Simulation summary

formula & system & functional & remark & result \\
\hline
amorphous form of InGaZnO$_4$ & In atom (bonded to 5 O; 3.78 Å from the defect) at an O vacancy (charge 0; the missing O was bonded to 1 In and 2 Zn; nearest metals Zn at 1.9 Å, In at 1.9 Å, Zn at 2.3 Å, Ga at 2.8 Å and Ga at 3.0 Å) & DFT-r2SCAN & not checked against measurements; a learned potential made the glass; with the core hole its sign may differ & initial-state In 1s binding-energy shift (relative to its element's mean in the defect-free film) 0.25 eV; initial-state In 1s binding-energy shift (relative to the same atom without the defect) 0.18 eV \\
interstitial oxygen at an asymmetric 77° grain boundary in hexagonal close-packed ruthenium, boundary planes (9 $\bar{5}$ $\bar{4}$ $\bar{3}$)/($\bar{3}$ 8 $\bar{5}$ $\bar{7}$) & ML-potential energy ranking 85 of 116 (1 = lowest energy), solute loading 1.09 atoms per nm² & DFT-PBEsol & not checked against measurements; may depend on the cell's size & segregation energy from its most stable site in bulk Ru (negative if bound) -0.45 eV \\
bare Mo(110) & reaction Mo(PhEt)2 → C16H19Mo* + H* (by C-H scission; Mo(PhEt)2 = bis(ethylbenzene)molybdenum) at a full inhibitor layer of bis(dimethylamino)dimethylsilane (bound by SiMe2(NMe2)2 → SiC6H17N2* + ½ H2; 2.0 per nm²), less one molecule per cell,, 1.54 nm² cell & r²SCAN+rVV10 & not checked against measurements; a spectator ligand has slipped on or left its metal & activation barrier (from the adsorbed state) 0.03 eV \\
fluorine-covered α-cristobalite SiO$_2$(101) at 4.9 F atoms/nm² & etch step (*O)3SiF + HF(g) + HF(g) → (*O)2SiF2 + *OH + HF(g) (HF breaking the Si-O back bond, with a second HF as the proton's relay), cell area 1.63 nm² & r²SCAN+rVV10 & - & highest occupied level of the slab (before the step, relative to vacuum) -9.39 eV; lowest unoccupied level of the slab (before the step, relative to vacuum) -2.33 eV; change in the cell's outward dipole (at the transition state, from the surface before the step) 0.01 e Å \\